DFT results

The reaction F* + Hf(NMe2)4 → NMe2* + HfF(NMe2)3 (Hf(NMe2)4 = tetrakis(dimethylamido)hafnium) on amorphous HfO$_{2}$ surface with 6.7 F atoms per nm² (surface cell area 1.19 nm², p = 10 Pa) was studied in transition-state theory on r²SCAN+rVV10 (remark: this method missed its lab check on sticking probabilities; crowded by its periodic images; one patch of a glass that a learned potential made; the slab has a lower form), where its Arrhenius activation energy of the reaction from the adsorbed state (250 °C) equals 0.51 eV, its log10 of the prefactor of the reaction from the adsorbed state in s⁻¹ (250 °C) equals 12.4, its log10 of the rate constant of the reaction from the adsorbed state in s⁻¹ (250 °C) equals 7.5, its log10 of the reverse rate constant in s⁻¹ (250 °C) equals 10.1 and its log10 of the forward rate per site in s⁻¹, ignoring the reverse reaction (250 °C) equals 4.1.
The reaction [C3H5O]* + HfCl4 → Cl* + [C3H5O]HfCl3 at a full inhibitor layer of acetone (bound by acetone → C3H5O* + ½ H2; 4.7 per nm²) on clean tungsten (110) surface (surface cell area 1.48 nm², p = 10 Pa) was studied in transition-state theory on optB88-vdW//r²SCAN+rVV10 (remark: not checked against measurements; from a constrained structure, not a true saddle; the top may be a constrained point on the way into the layer; with estimated vibrations), where its Arrhenius activation energy of the reaction from the adsorbed state (250 °C) equals 0.11 eV, its log10 of the rate constant of the reaction from the adsorbed state in s⁻¹ (250 °C) equals 10.2 and its log10 of the reaction probability per collision (250 °C) equals -2.0.
The reaction Ru(cymene)(chd) → Ru(chd)* + cymene* (Ru(cymene)(chd) = (1,3-cyclohexadiene)(p-cymene)ruthenium) at a full inhibitor layer of aniline (bound by aniline → C6H6N* + ½ H2; 4.5 per nm²) on bare TiN(100) (1.78 nm² cell, gas at 10 Pa) was studied in transition-state theory on optB88-vdW//r²SCAN+rVV10 (remark: not checked against measurements; a surface atom is drawn up, over an unknown barrier; from a constrained structure, not a true saddle; its electronic state is in doubt; with estimated vibrations), where its Arrhenius activation energy of the reaction from the adsorbed state (250 °C) equals 5.88 eV, its log10 of the rate constant of the reaction from the adsorbed state in s⁻¹ (250 °C) equals -44.0 and its log10 of the reaction probability per collision (250 °C) equals -56.1.
Within transition-state theory on r²SCAN+rVV10, the reaction [C6H6N]* + HfCl4 → Cl* + [C6H6N]HfCl3 at a full inhibitor layer of aniline (bound by aniline → C6H6N* + H*; 2.7 per nm²) on bare noncrystalline Al$_{2}$O$_{3}$ (surface cell area 1.11 nm², p = 10 Pa) (remark: not checked against measurements; from a constrained structure, not a true saddle; one patch of a glass that a learned potential made; the products lie above the transition state; with estimated vibrations) is found to have a Arrhenius activation energy of the reaction from the adsorbed state (250 °C) of 0.71 eV, a log10 of the prefactor of the reaction from the adsorbed state in s⁻¹ (250 °C) of 13.1, a log10 of the rate constant of the reaction from the adsorbed state in s⁻¹ (250 °C) of 6.3 and a log10 of the reaction probability per collision (250 °C) of -1.6.
Within transition-state theory on r²SCAN+rVV10, the reaction [C6H5O]* + Ru(tmm)(CO)3 → [C6H5O]Ru(tmm)(CO)2* + CO (Ru(tmm)(CO)3 = tricarbonyl(trimethylenemethane)ruthenium) at a full inhibitor layer of phenol (bound by phenol + OH* → C6H5O* + H2O; 4.1 per nm²), less one molecule per cell, on a-SiO$_{2}$ with an OH site density of 4.1 sites/nm² (surface cell area 1.45 nm², p = 10 Pa) (remark: not checked against measurements; from a constrained structure, not a true saddle; one patch of a glass that a learned potential made; the slab has a lower form; with estimated vibrations) is found to have a Arrhenius activation energy of the reaction from the adsorbed state (250 °C) of 2.47 eV, a log10 of the prefactor of the reaction from the adsorbed state in s⁻¹ (250 °C) of 11.9, a log10 of the rate constant of the reaction from the adsorbed state in s⁻¹ (250 °C) of -11.9, a log10 of the reverse rate constant in s⁻¹ (250 °C) of 10.7 and a log10 of the reaction probability per collision (250 °C) of -24.5.
The reaction O-H* + HfCl4 → O-HfCl3* + HCl at a full inhibitor layer of trimethoxy(propyl)silane (bound by Si(nPr)(OMe)3 + H* → SiC5H13O2* + CH4O; 2.0 per nm²) on model native oxide of W: a-WO$_{3}$, 4.1 OH nm⁻² (surface cell area 1.46 nm², p = 10 Pa) was studied in transition-state theory on ωB97M-V//r²SCAN+rVV10 (remark: not checked against measurements; a higher saddle may lie on the way; an unconfirmed saddle; one patch of a glass that a learned potential made; with estimated vibrations), where its Arrhenius activation energy of the reaction from the adsorbed state (250 °C) equals 1.08 eV, its log10 of the rate constant of the reaction from the adsorbed state in s⁻¹ (250 °C) equals 2.7, its log10 of the reverse rate constant in s⁻¹ (250 °C) equals 4.6 and its log10 of the reaction probability per collision (250 °C) equals -5.2.
Within transition-state theory on r²SCAN+rVV10, the reaction RuO4 → RuO3* + O* at a full inhibitor layer of 1-octanethiol (bound by OctSH → C8H17S* + ½ H2; 6.1 per nm²) on clean copper (111) surface (surface cell area 1.48 nm², p = 10 Pa) (remark: not checked against measurements; from a constrained structure, not a true saddle; the top may be a constrained point on the way into the layer; with estimated vibrations) is found to have a Arrhenius activation energy of the reaction from the adsorbed state (250 °C) of 2.02 eV, a log10 of the prefactor of the reaction from the adsorbed state in s⁻¹ (250 °C) of 12.1, a log10 of the rate constant of the reaction from the adsorbed state in s⁻¹ (250 °C) of -7.4, a log10 of the reverse rate constant in s⁻¹ (250 °C) of -9.0 and a log10 of the reaction probability per collision (250 °C) of -16.9.
The reaction [C2H3O2]* + MoCp2H2 → H* + [C2H3O2]MoH(C5H5)2 (MoCp2H2 = bis(cyclopentadienyl)dihydridomolybdenum) at a full inhibitor layer of acetic acid (bound by AcOH + NH2* → C2H3O2* + NH3; 4.3 per nm²), less one molecule per cell, on amorphous Si$_{3}$N$_{4}$ with surface densities of 4.3 NH$_{2}$ and 4.3 NH per nm² (surface cell area 1.16 nm², p = 10 Pa) was studied in transition-state theory on optB88-vdW//r²SCAN+rVV10 (remark: not checked against measurements; a higher saddle may lie on the way; an unconfirmed saddle; its edge-sharing tetrahedra may be unusually reactive; one patch of a glass that a learned potential made; the slab has a lower form; with estimated vibrations), where its Arrhenius activation energy of the reaction from the adsorbed state (250 °C) equals 3.01 eV, its log10 of the rate constant of the reaction from the adsorbed state in s⁻¹ (250 °C) equals -17.5, its log10 of the reverse rate constant in s⁻¹ (250 °C) equals -5.3 and its log10 of the reaction probability per collision (250 °C) equals -25.6.
The reaction Ru(dmpd)* + H2 → RuH* + Hdmpd on Cu2O(100) with 5.6 bridging OH per nm² (a model of copper's native oxide), carrying the product of O-H* + Ru(dmpd)2 → O-Ru(dmpd)* + Hdmpd (1.43 nm² cell, gas at 10 Pa) was studied in transition-state theory on rev-vdW-DF2//r²SCAN+rVV10 (remark: not checked against measurements; a bond of the adsorbed molecule is much longer than in the gas; a spin crossing wasn't calculated; the precursor's own reaction is doubtful; the reference surface relaxed to a lower form), where its Arrhenius activation energy of the reaction from the adsorbed state (250 °C) equals 0.14 eV, its log10 of the rate constant of the reaction from the adsorbed state in s⁻¹ (250 °C) equals 12.0 and its log10 of the forward rate per site in s⁻¹, ignoring the reverse reaction (250 °C) equals 1.7.
The reaction CCTBA → Co2(CO)5(C6H10)* + CO* (CCTBA = dicobalt hexacarbonyl tert-butylacetylene) at a full inhibitor layer of butanethiol (bound by BuSH → C4H9S* + ½ H2; 5.7 per nm²) on clean ruthenium (0001) surface (surface cell area 1.57 nm², p = 10 Pa) was studied in transition-state theory on r²SCAN+rVV10 (remark: not checked against measurements; a surface atom is drawn up, over an unknown barrier; from a constrained structure, not a true saddle; the inhibitors move aside, over an unknown barrier; with estimated vibrations), where its Arrhenius activation energy of the reaction from the adsorbed state (250 °C) equals 5.34 eV, its log10 of the prefactor of the reaction from the adsorbed state in s⁻¹ (250 °C) equals 9.5, its log10 of the rate constant of the reaction from the adsorbed state in s⁻¹ (250 °C) equals -42.0 and its log10 of the reaction probability per collision (250 °C) equals -55.6.
Within transition-state theory on rev-vdW-DF2//r²SCAN+rVV10, the reaction Si-H* + Hf(MeCp)2Me(OMe) → Si-Hf(MeCp)2(OMe)* + CH4 (Hf(MeCp)2Me(OMe) = methoxo(methyl)bis(methylcyclopentadienyl)hafnium) on H/Si(110) (1 H on each first-layer Si) (surface cell area 1.25 nm², p = 10 Pa) (remark: this method missed its lab check on sticking probabilities) is found to have a Arrhenius activation energy of the reaction from the adsorbed state (250 °C) of 1.41 eV, a log10 of the rate constant of the reaction from the adsorbed state in s⁻¹ (250 °C) of -1.8, a log10 of the reverse rate constant in s⁻¹ (250 °C) of -2.5 and a log10 of the reaction probability per collision (250 °C) of -15.4.